Calculated properties

compound, symmetry, system, method, remark, initial-state Mg 2p binding-energy shift from the perfect crystal (mean over 6 atoms 2.2 Å from the defect's centre) [eV]
MgO, Fm-3m, "F on O's site, charge +1", DFT (r2SCAN), "such values missed their lab check, which had only other elements; the frozen core may make Mg's shifts 10 to 20% too large", 0.70